DFT results

Crystal; Symmetry; Functional; Result
CuV8O20; Amm2; r²SCAN; mean atomic volume 13 Å³ per atom
K3V2O6; I4/mmm; r²SCAN+U; "maximum local magnetic moment 0.62 μB; net magnetization 0.00 T; energy gain of the FM state over the most stable alternative spin configuration -54.9 meV per magnetic atom"
Hf3SiO8; I-42m; r²SCAN; formation enthalpy -3.6 eV atom⁻¹
GaNbSbO5; P-3m1; r²SCAN+rVV10; "density 5.07 g cm⁻³; energy above the convex hull of competing phases 282 meV per atom; atomization energy per atom 5.35 eV atom⁻¹; density of states at the Fermi level 0.17 per eV per atom"
ZrVTe4; P-1; r²SCAN+rVV10; mean atomic volume 28 Å³ per atom
Be5SiC2N2; Pmmn; r²SCAN; computed energy gap 1.4 eV
Ta2VBi; I4/mcm; r²SCAN+rVV10; computed energy gap 0.0 eV
LaCo2As3; I4/mmm; r²SCAN+rVV10; mean atomic volume 19 Å³ per atom